{"compound": "La10Ag8ZnCu", "space_group": "I4/mmm", "method": "r2SCAN", "density of states within about 0.4 eV of the Fermi level [states/eV per atom]": 0.970, "energy of mixing from La5Ag4Cu and La5Ag4Zn in the P4/mmm structure [meV/atom]": 2.904}
{"compound": "AuSrSi", "space_group": "P3m1", "system": "neutral missing silicon atom (VSi), 54-atom host supercell", "method": "r2SCAN", "density of states within about 0.4 eV of the Fermi level [states/eV per atom]": 0.487}